Calculated properties

formula & space group & theory & volume [Å³/atom] \\
\hline
Sc10Ge3As3 & P-62m & r²SCAN & 19.7 \\